Calculated properties

formula	space group	system	method	remark	result
theta-aluminum(III) oxide	C2/m, no. 12	substitutional Si on the Al site adjacent to substitutional Mg on the Al site, charge +1, spin 1/2, on the Al site with 4 O at a mean 1.77 Å and the Al site with 6 O at a mean 1.93 Å, about C1 symmetry, nucleus: Al with 6 O at 1.87 to 1.96 Å, 1.96 Å from the atom with the most spin	PBEsol on HSE06 geometries	HSE06, which gave the structure, may spread the hole too far	quadrupole coupling eQVzz/h of ²⁷Al 2.92 MHz; net spin on the atom (in its Voronoi cell) -0.004 electrons
w-aluminium nitride	-	substitutional Fe on the Al site, charge +1, spin 2, about C3v symmetry, nucleus: Al with 4 N at 1.87 to 1.90 Å, 3.14 Å from the atom with the most spin, mean of 6 alike	HSE06 hybrid DFT	the sign means little, as η is near 1	quadrupole coupling eQVzz/h of ²⁷Al -2.60 MHz; field-gradient asymmetry η 0.96
hexagonal lanthanum sesquioxide	P-3m1, no. 164	substitutional F on the O site adjacent to substitutional Al on the La site, charge 0, spin 1/2, on the O site with 6 La at a mean 2.73 Å, about C1 symmetry, nucleus: Al with 4 O at 1.79 to 1.81 Å, part of the defect, 3.95 Å from the atom with the most spin	r2SCAN on HSE06 geometries	the cell is far too small for this state	quadrupole coupling eQVzz/h of ²⁷Al 7.81 MHz; net spin on the atom (in its Voronoi cell) 0.004 electrons